DFT results

CdZnIn<sub>4</sub>O<sub>8</sub> (space group I-4m2), nitrogen-on-oxygen substitution (N<sub>O</sub>) (next to 3 In and 1 Zn), 1 in every 16 substituted
functional: revPBE
remark: doubtful: it includes the strain energy of another functional's geometry
substitutional energy: 4.49 eV

MgGa3 (space group P63/mmc), Cd substituting for Mg, 1 in 6
functional: SCAN
remark: doubtful: it includes the strain energy of another functional's geometry
substitutional energy: 1.05 eV

ordered Ge<sub>0.625</sub>Si<sub>0.375</sub> (space group P1), indium-on-silicon substitution (In<sub>Si</sub>) (site 3 of 3), 1 in every 12 substituted
functional: PET-OMAD-S (machine-learned potential)
substitutional energy: 0.65 eV

ordered Ge<sub>0.5</sub>Si<sub>0.5</sub>O<sub>2</sub> (space group I4<sub>1</sub>md), tin-on-germanium substitution (Sn<sub>Ge</sub>), 1 in every 6 substituted
functional: MACE-MPA-0 (machine-learned potential)
substitutional energy: 0.99 eV

GeTe (space group Cm), In substituting for Ge, under -1.5% of biaxial strain in the (11-20) plane, 1 in 16
functional: PBEsol
substitutional energy: -0.10 eV

Ga<sub>2</sub>AsBi (space group R3m), tin-on-arsenic substitution (Sn<sub>As</sub>), 1 in every 13 substituted
functional: MACE-MPA-0 (machine-learned potential)
substitutional energy: 0.50 eV

Sn2Si3Ge5 (space group Cm), Sb substituting for Sn (site 2 of 2), 1 in 6
functional: r2SCAN
remark: doubtful: it includes the strain energy of another functional's geometry
substitutional energy: 0.65 eV

rock salt NbC, tin-on-niobium substitution (Sn<sub>Nb</sub>), 1 in every 16 substituted
functional: PET-OMAD-S (machine-learned potential)
substitutional energy: 4.94 eV